GGA-PBE predicts that LaGe2TaO8 in I-4m2 (constrained to the LaSi2TaO8 lattice) has an average nearest-neighbor distance of 1.818 angstrom and a ⟨d⟩ from the Ge site to its 4 NNs of 1.743 angstrom.
GGA-PBE predicts that CdO in Fm-3m (constrained to the CaO lattice) has an average nearest-neighbor distance of 2.420 angstrom and a ⟨d⟩ from the Cd site to its 6 NNs of 2.420 angstrom.
r²SCAN predicts that hexagonal WC (applied [1-100]–[11-20] shear of +2.4%) has an average nearest-neighbor distance of 2.191 angstrom, a minimum first-shell distance around W of 2.191 angstrom and a d_max from W to its first coordination shell of 2.209 angstrom.
PBE+D3(BJ) gives SiGeF8 in C2/m an average nearest-neighbor distance of 1.724 angstrom, a b of 3.732 angstrom and a ⟨d⟩ from the Si site to its 6 NNs of 1.750 angstrom.